- the gas-phase dissociation WCl3Br2 → WCl3Br + Br: CCSD(T)//ωB97X-D3(BJ) (remark: not checked against measurements; some of this molecule's thresholds have a large triples correction) bond dissociation energy D_0 2.07 eV
- SiO2 on (11-20) 4H-SiC, O atom (bonded to 3 Si at 1.71 to 1.90 Å; 2.3 Å from the defect's centre; 0.5 Å into the 4H-SiC from the interface) at a Si vacancy (charge +2; 2.2 Å into the 4H-SiC from the interface) in a stack: HSE06 ΔSCF (remark: atoms' shifts narrowly missed their lab check; one small model of the interface; includes a wider rearrangement of the stack; atoms move off their sites; includes this model's interface dipole) O 1s BE shift (reference: mean peak position inside the amorphous SiO2, defect absent) 1.78 eV
- Sn–O bond cleavage in Sn(OH)F2-OSn(OH)3 (a cluster model of SnO2) by HF2⁻ in aqueous solution, 3 additional explicit waters, etchant concentration 1 mol/L, via initial coordination of the entering group to the metal: ωB97M-V/SMD//B3LYP-D4 (remark: this method missed its lab check; includes the metal's uptake of water; the metal may hold too few waters; forms with a further bridge, which can be much lower, were left out) Gibbs free energy of the reactant complex relative to the separated reactants at 25 °C -139.6 kJ mol⁻¹, Gibbs free energy of the first transition state (Sn-F bond formation and H transfer) relative to the separated reactants at 25 °C -107.0 kJ mol⁻¹, free energy of intermediate 1 (bond not yet cleaved, new ligand other than water bound to the metal) at 25 °C with respect to the separated reactants -177.1 kJ mol⁻¹, Gibbs energy of the second transition state relative to the separated reactants (Sn-F forms, Sn-O breaks and H transfer, 25 °C) -114.5 kJ/mol, Gibbs free energy of the second intermediate (bond intact, new non-water ligand on the metal) relative to the separated reactants at 25 °C -199.5 kJ mol⁻¹, Gibbs energy of the third transition state relative to the separated reactants (Sn-O forms and Sn-O breaks, 25 °C) -121.4 kJ/mol
- 4H-silicon carbide [P63mc, #186], pair made of antisite C on the Si sublattice and a C interstitial, ground-state configuration in each charge state: r²SCAN (remark: not checked against measurements) ε(1+/2+) − Ev 0.72 eV, pressure coefficient of the (+2/+1) transition level relative to the valence band maximum 1 meV/GPa, d[EC − ε(+2/+1)]/dP 2 meV/GPa
- reaction Zr(CH3)2Cp2* → Zr(CH3)2(Cp)* + (Cp)* on Si-terminated ZrSi2(021) (axes c < a < b): optB88-vdW//rev-vdW-DF2 (remark: the same calculation in rev-vdW-DF2 missed its lab check; the path may rise further; only an estimate, as no saddle converged) transition-state energy relative to the adsorbed reactant 2.23 eV, ETS relative to the gas-phase reactant 0.96 eV
- beta-silicon nitride [P63/m, #176], pair made of a Ge-on-Si substitution and a P-on-Si substitution, N↑ − N↓ equivalent to 1 μB at q = 0 and 0 μB at q = -1, higher-lying local minimum at q = -1: HSE (remark: one charge is never the lowest (negative U); such values missed their lab check) reorganization energy in charge state 0, from the optimized geometry of charge state -1 1.71 eV, dimensionless Huang–Rhys coupling constant S for the defect relaxing in charge state 0 from its charge -1 geometry 42, 1D effective phonon energy ħΩ, charge 0, 0/-1 CCD 37 meV, reorganization energy in charge state -1, from the optimized geometry of charge state 0 1.32 eV, dimensionless Huang–Rhys coupling constant S for the defect relaxing in charge state -1 from its charge 0 geometry 31, 1D effective phonon energy ħΩ, charge -1, 0/-1 CCD 37 meV
- a free-standing (110) film of 6 cation layers cut from rutile (P42/mnm) TiO2, 2×1 cell, bare, doped with 1 Si for Ti per 38 Å² cell, dopants in the second cation layer: LDA on r²SCAN+rVV10 geometries (remark: the same calculation in r2SCAN+rVV10 missed its lab check) energy change on moving Si from the middle of the film to this site (negative if favorable) -0.077 eV per Si
- LiRh3 [Imm2, #44]: HSE (remark: not checked against measurements) a-axis ρ₀λ figure of merit in the constant-mean-free-path approximation 4.65 ×10⁻¹⁶ Ω m², b-axis ρ₀λ figure of merit in the constant-mean-free-path approximation 11.7 ×10⁻¹⁶ Ω m², product of bulk resistivity and electron mean free path for current along c, with constant mean free path 6.59 ×10⁻¹⁶ Ω m², ρλ averaged over directions at constant λ 6.63 ×10⁻¹⁶ Ω m²
- a-InGaZnO4 (cooling rate 3 K/ps), O atom (neighbours Ga at 1.85 Å (which has 4 O), Ga at 2.04 Å (5 O), Ga at 2.19 Å (5 O), In at 2.19 Å (7 O)), no defects, quench #7, broadening = 1 eV, energy calibrated to expt. ZnO peak: r²SCAN with a full core hole (remark: such values missed their lab check; a learned potential made the glass) O K-edge onset energy (σ = 0.25 Mb) 532.44 eV, E_centroid (O K-edge XAS, 528–548 eV) 538.96 eV, O K-edge XAS peak position (1st of 3 peaks) 534.5 eV, O K-edge absorption peak energy (2nd of 3 peaks) 541.0 eV, photon energy at the 3rd of 3 O K-edge absorption maxima 547.0 eV
- amorphous In-Ga-Zn oxide (In:Ga:Zn = 1:1:2), Ga atom (with a share of the trapped electrons; neighbours O at 1.85, 1.90 and 1.92 Å; nearest metal Zn at 2.57 Å; 1.43 Å from the defect) at an O vacancy (charge 0; the missing O was bonded to 1 Ga and 3 Zn; nearest metals Ga at 1.4 Å, Zn at 1.7 Å, Zn at 1.7 Å, Zn at 2.3 Å and Zn at 3.3 Å): r²SCAN (remark: such values missed their lab check; a learned potential made the glass) ⁷¹Ga C_Q -15.2 MHz, EFG asymmetry parameter η 0.52
- sinoite (disilicon dinitride oxide), vanadium-on-Si substitution, total magnetization (μB): 0 for q = +1, 1 for q = 0: HSE (remark: such values missed their lab check) emission FWHM at 0 K for electron capture in charge state +1 0.62 eV
- gaseous Re(NH2NH)F5: ωB97X-D3(BJ) (remark: spin-contaminated) molecular dipole moment 8.76 D